{"compound": "bare C54-phase TiSi2(001)", "system": "surface Ti atom (bonded to 8 Si, and to Cl and Hf of the adsorbate; level with the adsorbate-free surface's top heavy atom; one of 2 alike) beside intact adsorbed HfCl4, θ = 0.64 nm⁻²", "method": "RPBE ΔSCF on r2SCAN+rVV10 geometries", "remark": "its lab check passed, but had no case like this; the thin slab distorts; the surface is metastable, as it has a lower form; partly dissociated, with a bond stretched by over 18%", "binding energy offset of the titanium 2p3/2 photoemission peak from the substrate's own peak [eV]": 0.55}
{"compound": "clean (100) surface of TiN", "system": "surface Ti atom (bonded to 5 N, and to C of the adsorbate; level with the adsorbate-free surface's top heavy atom) beside intact adsorbed 1,3-dimethylimidazol-2-ylidene, θ = 0.86 nm⁻²", "method": "r2SCAN ΔSCF on r2SCAN+rVV10 geometries", "remark": "its lab check passed, but had no case like this; the hole is probably overscreened in this small cell", "binding energy offset of the titanium 2p3/2 photoemission peak from the substrate's own peak [eV]": 0.17, "final-state component of the Ti 2p3/2 CLS (referenced to the substrate line) [eV]": -0.09}